V₄Lu₃PbO₁₆ in I4̄2d
functional: DFT-r2SCAN
formation energy per atom: -2.90 eV atom⁻¹

CO2 in Pa-3
functional: DFT-r2SCAN
formation energy per atom: -1.36 eV atom⁻¹

Ni₉Si₄B₂ in I4̄2m
functional: DFT-r2SCAN
formation energy per atom: -0.46 eV atom⁻¹

NiGd₂BaO₅ in Immm
functional: r2SCAN+U
formation energy per atom: -3.06 eV atom⁻¹

SnNa₂TeO₆ in P6₃22
functional: r2SCAN+rVV10
formation energy per atom: -1.69 eV atom⁻¹

SnZnPb₃Ge₄O₁₄ in P1
functional: DFT-r2SCAN
formation energy per atom: -1.69 eV atom⁻¹

L12 InLa₃ in Pm3̄m
functional: DFT-PBE
formation energy per atom: -0.30 eV atom⁻¹

BeHfK₃P₃ in Pmn2₁, non-spin-polarized
functional: r2SCAN+rVV10
formation energy per atom: -0.59 eV atom⁻¹

GaCu₅ in P6̄2m
functional: DFT-r2SCAN
formation energy per atom: -0.07 eV atom⁻¹

Be₂PbK₂F₈ in R3̄m
functional: DFT-r2SCAN
formation energy per atom: -3.21 eV atom⁻¹

α-SnPbF₄
functional: DFT-r2SCAN
formation energy per atom: -2.49 eV atom⁻¹

GaScN₂ in Pmc2₁
functional: DFT-HSE06
formation energy per atom: -1.12 eV atom⁻¹